r2SCAN run on AlNiO3 (R3c), on the lattice of TiNiO3 finished: bulk modulus B = 120 GPa
vdW-DF3-opt2 run on NbSe2 (Pa-3) finished: bulk modulus B = 104 GPa [observed: NbSe2 (P63/mmc): bulk modulus 41 GPa]
PET-OMat-S (machine-learned potential) run on Co-Ag-Sn compound CoAg2Sn4 (C2/m), same cell size and shape as PdAg2Sn4 finished: bulk modulus B = 46 GPa
HSE06 run on Ta-Rh-Al compound TaRh2Al5 (I4/mmm) finished: bulk modulus B = 163 GPa
MACE-MPA-0 (machine-learned potential) run on Hf-Mo-Ga compound Hf4MoGa (P4/mcc) finished: bulk modulus B = 137 GPa
PBEsol run on LaPt (P63/mmc) finished: bulk modulus B = 93 GPa
PET-OMAD-S (machine-learned potential) run on Au-In-Sn compound Au12InSn2 (I4/m) finished: bulk modulus B = 131 GPa
PET-MAD-S 1.6 (machine-learned potential) run on Na4SrAs2 (sodium strontium arsenide) (R-3m) finished: bulk modulus B = 29 GPa
r²SCAN+D3(BJ) run on C6H5ClN2 (P-1) finished: bulk modulus B = 14 GPa
PBEsol run on RbLi2YCl6 (rubidium lithium yttrium chloride) (R-3) finished: bulk modulus B = 16 GPa
PET-OMat-S (machine-learned potential) run on Lu2C (P-3m1) finished: bulk modulus B = 60 GPa
r2SCAN run on Fe-Co-Al compound Fe2Co2Al (R-3m) finished: bulk modulus B = 174 GPa
PBEsol run on L12 Co3Ta (Pm-3m) finished: bulk modulus B = 274 GPa
PET-MAD-S 1.6 (machine-learned potential) run on Mg-La-Ag compound Mg3La4Ag (P4/mmm) finished: bulk modulus B = 35 GPa
PET-OMat-S (machine-learned potential) run on Ti4AlGeC2 (P-6m2) finished: bulk modulus B = 143 GPa
PBEsol run on LuIn2BiTe4 (P2/m) (remark: doubtful: differences from other cells or methods may come from unequal k-meshes, smearings or other settings) finished: bulk modulus B = 36 GPa
PET-OMAD-S (machine-learned potential) run on Sn3Ge7C2 (Cm) (remark: doubtful: it relaxed to a cell whose proportions differ from the given one's by over 8%) finished: bulk modulus B = 62 GPa
PBEsol run on Sr2Au2InGa5 (C2) finished: bulk modulus B = 67 GPa
PBEsol run on SrGeSb2O8 (C2/m) finished: bulk modulus B = 51 GPa
SevenNet-l3i5 (machine-learned potential) run on Nb-Mo-Ir compound NbMo5Ir2 (P-4m2) finished: bulk modulus B = 257 GPa
r²SCAN+rVV10 run on 1T-tantalum disulfide finished: bulk modulus B = 50 GPa
PBEsol run on PbSrGe2O6 (Fm-3m) finished: bulk modulus B = 180 GPa
MACE-MPA-0 (machine-learned potential) run on La2Co2O5 (lanthanum cobalt oxide) (Pbam) (remark: doubtful: it relaxed to a cell whose proportions differ from the given one's by over 8%) finished: bulk modulus B = 104 GPa
MACE-MPA-0 (machine-learned potential) run on Hf-Re-Mn compound Hf2ReMn3 (R-3m) finished: bulk modulus B = 196 GPa
PET-OMat-S (machine-learned potential) run on W-Cu-Pt-Au compound W2Cu5Pt7Au2 (I-42m) finished: bulk modulus B = 201 GPa
PET-OMat-S (machine-learned potential) run on Y-Hf-Ni compound YHf4Ni5 (P4/mmm) finished: bulk modulus B = 128 GPa
r2SCAN run on Hg8SeTe7 (Pmm2) finished: bulk modulus B = 41 GPa
PBEsol run on TiVB6 (titanium vanadium boride) (Cm) finished: bulk modulus B = 258 GPa
EAM (force field) run on Co-Pt-Ni compound CoPt2Ni6 (C2/m) finished: bulk modulus B = 199 GPa
MACE-MPA-0 (machine-learned potential) run on Li-Nb-Rh-Tl compound LiNbRhTl (F-43m) finished: bulk modulus B = 157 GPa
LDA run on RuAs4 (ruthenium arsenide) (C2221) finished: bulk modulus B = 130 GPa
PBEsol run on Sc-Co compound Sc4Co3 (R-3m), same cell size and shape as Sc4Ir3 finished: bulk modulus B = 62 GPa